a-In–Ga–Zn–O with cation ratio In:Ga:Zn = 10:1:1, In atom (neighbours O at 2.06, 2.12, 2.21, 2.24, 2.24 and 2.63 Å; nearest metal In at 3.23 Å; 2.68 Å from the defect) at interstitial H (charge +1; as a hydroxyl; nearest metals In at 2.7 Å, In at 2.7 Å, In at 2.8 Å, In at 2.8 Å and In at 2.9 Å) | r2SCAN (remark: not checked against measurements; a learned potential made the glass; without the cell's charged background, about 0.2 eV higher per unit of positive charge; with the core hole its sign may differ) | initial-state ΔBE(In 1s) vs. the In mean in the defect-free film: 0.38 eV | initial-state In 1s core-level binding energy shift relative to the same atom in the defect-free structure: 0.35 eV